(0001) A7 Sb surface, thickness t = 11.1 Å; PBE (remark: doubtful); density of states N(E) averaged over approximately E_F ± 0.2 eV: 0.080 states/eV per atom
tetragonal Sb₂Ti (I4/mcm, #140); PBE (remark: doubtful); density of states N(E) averaged over approximately E_F ± 0.2 eV: 0.280 states/eV per atom
STi, thin film exposing the (10-10) face, ~8 Å thick, outermost S replaced by Te; PBE; density of states N(E) averaged over approximately E_F ± 0.2 eV: 1.001 states/eV per atom; spin polarization near the Fermi level: 18.66 %; maximum atom-resolved spin moment: 0.586 μB
NiPtZn₂, thin film exposing the (110) face, ~9 Å thick ({101} of the parent tetragonal lattice), outermost Ni replaced by Pd; r2SCAN (remark: doubtful); density of states N(E) averaged over approximately E_F ± 0.2 eV: 0.307 states/eV per atom
HfPdBi (I4mm), (110) surface, 9.6 Å film; PBEsol; density of states N(E) averaged over approximately E_F ± 0.2 eV: 0.682 states/eV per atom
(110) pyrite-type O₂Ru surface, thickness t = 6.8 Å; PBE; density of states N(E) averaged over approximately E_F ± 0.2 eV: 0.615 states/eV per atom
orthorhombic GePt₂Si (Pmn2₁, #31); LDA; density of states N(E) averaged over approximately E_F ± 0.2 eV: 0.234 states/eV per atom
(11-20) trigonal CMoTi surface (P3m1, #156), thickness t = 4.5 Å; r2SCAN+rVV10; density of states N(E) averaged over approximately E_F ± 0.2 eV: 0.720 states/eV per atom
(010) monoclinic Ni₃PdSi₄ surface (P2₁/m, #11), thickness t = 3.4 Å; r2SCAN; density of states N(E) averaged over approximately E_F ± 0.2 eV: 0.579 states/eV per atom
rhombohedral MgP₂Si (R-3m, #166); LDA; density of states N(E) averaged over approximately E_F ± 0.2 eV: 0.397 states/eV per atom; ⟨v_F⟩: 5.655 10⁵ m/s
(110) B2 CuPd surface (Pm-3m, #221), thickness t = 8.5 Å; LDA (remark: doubtful); density of states N(E) averaged over approximately E_F ± 0.2 eV: 0.656 states/eV per atom
(100) tetragonal Co₂Si₂Zr surface (I4/mmm, #139), thickness t = 7.4 Å; PBEsol; density of states N(E) averaged over approximately E_F ± 0.2 eV: 0.999 states/eV per atom